Ca₄LaBi₃O (space group #123), (1 0 3) slab by r²SCAN → surface energy γ 0.88 J m-2
Zr6RuOs2 (space group I4/mcm), (001) surface by r²SCAN → surface energy γ 2.01 J m-2
Na₆CaLaTe₂ (space group #129), (1 1 2) slab by r²SCAN → surface energy γ 0.32 J m-2
TaB (space group Cmcm), (041) surface by r²SCAN → surface energy γ 3.65 J m-2
Sc₃HfTe₄ (space group #164), (101̄0) slab by r²SCAN → surface energy γ 0.61 J m-2
FeNiPt (space group #44), (1 1 0) slab by r²SCAN → surface energy γ 1.93 J m-2
Li2PtAl (space group F-43m), (111) surface by r²SCAN → surface energy γ 0.87 J m-2
TcRuB₄ (space group #59), (0 0 1) slab by r²SCAN → surface energy γ 2.86 J m-2
VCoB (space group P-62m), (10-10) surface by GGA-PBEsol → surface energy γ 3.76 J m-2
SrOs₃RhB₄ (space group #82), (1 0 1) slab by r²SCAN → surface energy γ 1.94 J m-2
ordered Cd₀.₇₅Zn₀.₂₅Se (space group #215), (1 0 0) slab by r²SCAN → surface energy γ 0.50 J m-2
HfWRe₂N₆ (space group #20), (1 0 1) slab by r²SCAN (remark: perhaps lowered by a distortion) → surface energy γ 2.50 J m-2
Hf₃Mo₄S₁₄ (space group #149), (0001) slab by r2SCAN+rVV10 → surface energy γ 0.14 J m-2
GdBiFe₂O₆ (space group #6), (1 0 2̄) slab by r²SCAN → surface energy γ 0.99 J m-2
InO (space group #61), (1 0 1) slab by r²SCAN (remark: perhaps lowered by a distortion) → surface energy γ 0.88 J m-2
Sc₃Ga₂Al₆Ge (space group #12), (0 0 1) slab by r²SCAN → surface energy γ 0.96 J m-2